Simulation summary

Nb2MoCN2 [P-6m2], (11-20) surface, 5.9 Å film | MACE-MPA-0 (machine-learned potential) | surface energy 2.12 J/m2
(010)-oriented NiCoRu surface [P2₁/m, no. 11], d_slab = 5.1 Å | vdW-DF (remark: doubtful: it includes the strain energy of another functional's geometry) | surface energy 2.46 J/m2
(010)-oriented ZnHg₂Te₃ surface [Imm2, no. 44], d_slab = 6.9 Å | DFT-PBEsol (remark: doubtful: it includes the strain energy of another functional's geometry) | surface energy 0.22 J/m2
(112̄0)-oriented In₃NPAs surface [P3m1, no. 156], d_slab = 7.9 Å | PET-MAD-S 1.6 (machine-learned potential) | surface energy 0.45 J/m2
(100)-oriented TiMgO₃ surface [C2/m, no. 12], d_slab = 6.3 Å | DFT-PBE | surface energy 0.23 J/m2
(100)-oriented Mg₃SSe₂ surface [I4̄m2, no. 119], d_slab = 6.2 Å | DFT-PBEsol | surface energy 0.57 J/m2
R-Nb2O5 [C2/m], (100) surface, 19.3 Å film | PET-OMat-S (machine-learned potential) | surface energy 0.61 J/m2
(100)-oriented ZnCu₂ surface [C2/m, no. 12], d_slab = 3.9 Å | DFT-PBE | surface energy 1.25 J/m2
K2BrI [P4/mmm], (110) surface, 5.9 Å film | PET-OMAD-S+D3(BJ) (machine-learned potential) | surface energy 0.31 J/m2
(110)-oriented Ni₂Fe₃ surface [I4/mmm, no. 139], d_slab = 3.5 Å | DFT-PBEsol | surface energy 3.09 J/m2
(001)-oriented TiZrO₄ surface [P2₁, no. 4], d_slab = 15.4 Å | vdW-DF-C09 (remark: doubtful: it includes the strain energy of another functional's geometry) | surface energy 2.64 J/m2
(100)-oriented Sn₂Cu₂Ag surface [C2/m, no. 12], d_slab = 11.6 Å | DFT-PBEsol | surface energy 0.89 J/m2
(110)-oriented NiW surface [P4/mmm, no. 123], d_slab = 5.6 Å | DFT (LDA) (remark: doubtful: it includes the strain energy of another functional's geometry) | surface energy 3.40 J/m2
(010)-oriented WNb surface [Cmmm, no. 65], d_slab = 11.4 Å | SevenNet-0 (machine-learned potential) | surface energy 2.69 J/m2
(100)-oriented PdNiGe₂ surface [Pmn2₁, no. 31], d_slab = 7.1 Å | PET-OMat-S (machine-learned potential) | surface energy 1.10 J/m2
(001)-oriented NaCl-type SnSe surface, d_slab = 12.1 Å | PET-OMat-S (machine-learned potential) | surface energy 0.06 J/m2
(001)-oriented scheelite-type ReAgO₄ surface, d_slab = 11.3 Å | SevenNet-0 (machine-learned potential) | surface energy 0.15 J/m2
(100)-oriented Al₃P₂As surface [Pmn2₁, no. 31], d_slab = 9.9 Å | PET-OMAD-S (machine-learned potential) | surface energy 0.93 J/m2
(101̄0)-oriented wurtzite AlAs surface, d_slab = 10.3 Å | RPBE (remark: doubtful: it includes the strain energy of another functional's geometry) | surface energy 0.52 J/m2
(110)-oriented α-ZnCl₂ surface, d_slab = 5.8 Å | DFT-PBEsol | surface energy 0.15 J/m2
(010)-oriented SnMg₂O₄ surface [Pbam, no. 55], d_slab = 9.8 Å | DFT-PBE (remark: doubtful: it includes the strain energy of another functional's geometry) | surface energy 1.27 J/m2
(112̄0)-oriented Ga₂CaP₂ surface [P6₃/mmc, no. 194], d_slab = 3.9 Å | PBE+D3 (remark: doubtful: it includes the strain energy of another functional's geometry) | surface energy 0.84 J/m2
GaAl3Sb4 [R3m], (11-20) surface, 8.8 Å film | DFT (LDA) (remark: doubtful: it includes the strain energy of another functional's geometry) | surface energy 0.70 J/m2
(010)-oriented AlGa₂Sb₃ surface [Imm2, no. 44], d_slab = 6.5 Å | RPBE (remark: doubtful: it includes the strain energy of another functional's geometry) | surface energy 0.38 J/m2
rock-salt RbBr [Fm-3m], (110) surface, 4.8 Å film | DFT-PBEsol | surface energy 0.19 J/m2
(010)-oriented NbYSi₄ surface [Amm2, no. 38], d_slab = 7.3 Å | PET-OMAD-S (machine-learned potential) | surface energy 1.63 J/m2
(001)-oriented VTa₂C₃ surface [Immm, no. 71], d_slab = 18.6 Å | vdW-DF2 (remark: doubtful: it includes the strain energy of another functional's geometry) | surface energy 2.90 J/m2
(110)-oriented zinc-blende GaP surface [F4̄3m, no. 216], d_slab = 9.7 Å | WC | surface energy 0.87 J/m2; vs experimental value: surface energy = 1.9 J/m² (zinc-blende, (110) face)
tetragonal WSi2 [I4/mmm], (101) surface, 14.9 Å film | MACE-MPA-0 (machine-learned potential) | surface energy 2.24 J/m2
(101̄0)-oriented ZrHfC₂ surface [R3̄m, no. 166], d_slab = 4.8 Å | DFT-PBE | surface energy 3.87 J/m2
(010)-oriented Ge₃STe₂ surface [Cm, no. 8], d_slab = 6.1 Å | SevenNet-l3i5 (machine-learned potential) | surface energy 0.28 J/m2
PtTe2 [P-3m1], (10-10) surface, 10.5 Å film | DFT (LDA) (remark: doubtful: it includes the strain energy of another functional's geometry) | surface energy 0.78 J/m2